DFT results

According to DD-r2SCAN + one-dimensional multiphonon theory with HSE06 coupling, the fluorine-gold pair (F<sub>i</sub>–Au<sub>Si</sub>) in diamond cubic Si (net spin 0 μB at charge +2 and 1 μB at charge +1) (remark: it has rearranged away from the named sites; such values missed their lab check badly, and real capture can be far faster) has a direct multiphonon capture cross-section at 300 K (hole capture at charge +1) of 1.6e-16 cm².
At the r2SCAN + one-dimensional multiphonon theory with HSE06 coupling level, substitutional manganese on the gallium site (MnGa) in monoclinic Ga<sub>2</sub>O<sub>3</sub> (on the Ga site with 6 O neighbours at a mean 2.00 Å, net spin 3 μB at charge +1 and 4 μB at charge 0) (remark: the host also self-traps holes; such values missed their lab check badly, and real capture can be far faster) shows a direct multiphonon capture cross-section at 300 K (hole capture at charge 0) of 8.9e-17 cm².
At the HSE06 + one-dimensional multiphonon theory level, F on C's site in 4H-SiC (P63mc) (on the hexagonal site of C, net spin 1 μB at charge 0 and 0 μB at charge -1, in a metastable form at charge 0) (remark: such values missed their lab check badly, and real capture can be far faster) shows a direct multiphonon capture cross-section at 300 K (electron capture at charge 0) of 1.6e-14 cm², a direct multiphonon capture cross-section at 150 K (electron capture at charge 0) of 2.3e-14 cm², a direct multiphonon capture cross-section at 450 K (electron capture at charge 0) of 1.2e-14 cm², a direct multiphonon capture coefficient at 300 K (electron capture at charge 0) of 3.1e-07 cm³/s and an activation energy of the capture cross-section near 300 K (electron capture at charge 0) of -0.02 eV.
According to HSE06 + one-dimensional multiphonon theory, interstitial W in wurtzite GaN (P63mc) (net spin 1 μB at charge +3 and 2 μB at charge +2, in a metastable form at charge +2) (remark: from an extrapolated curve; near or past the s-wave limit, so it only shows fast capture; depends on where the coupling is taken; such values missed their lab check badly, and real capture can be far faster) has a direct multiphonon capture cross-section at 300 K (electron capture at charge +3) of 5.5e-14 cm², a direct multiphonon capture cross-section at 150 K (electron capture at charge +3) of 5.2e-14 cm², a direct multiphonon capture cross-section at 450 K (electron capture at charge +3) of 7.3e-14 cm², a direct multiphonon capture coefficient at 300 K (electron capture at charge +3) of 1.4e-06 cm³/s and an activation energy of the capture cross-section near 300 K (electron capture at charge +3) of 0.01 eV.